First-principles data

Task: estimate the LDA + Kubo-Greenwood on PBEsol geometries result for a random distribution of interstitial hydrogen in ScAl₃ (Pm3̄m, No. 221) (defect-to-lattice-site ratio 5.8:100, initialized at the site selected by a machine-learned force field, phonons excluded, orientational average) (remark: not checked against measurements; the interstitials may not be on their most stable site; another site could change it twofold or more).
Answer: residual (zero-temperature) resistivity 20.4 uOhm cm and residual resistivity per unit defect concentration 3.5 μΩ cm per % of sites

Q: What does PBEsol + Kubo-Greenwood give for a random distribution of interstitial oxygen in Ru (P6₃/mmc, No. 194) (concentration of 6.2 per 100 host sites, no thermal vibrations, isotropic average) (remark: not checked against measurements)?
A: The residual (zero-temperature) resistivity is 41.7 uOhm cm and the residual resistivity per unit defect concentration is 6.7 μΩ cm per % of sites.

Task: estimate the r2SCAN + Kubo-Greenwood on PBEsol geometries result for a random distribution of interstitial hydrogen in AlIr (Pm3̄m, No. 221) (concentration of 2.8 per 100 host sites, no thermal vibrations, isotropic average) (remark: not checked against measurements; the extrapolation to zero broadening is over 20% unsure; spin-orbit coupling, which is left out, would probably raise it).
Answer: residual (zero-temperature) resistivity 23.8 uOhm cm and residual resistivity per unit defect concentration 8.4 μΩ cm per % of sites

Task: estimate the PBEsol + Kubo-Greenwood result for randomly placed interstitial N atoms in W (Im-3m) (12.0 per 100 lattice sites, atoms at rest, averaged over directions) (remark: not checked against measurements; spin-orbit coupling, which is left out, would probably raise it).
Answer: residual (zero-temperature) resistivity 63.0 uOhm cm and residual resistivity per unit defect concentration 5.2 μΩ cm per % of sites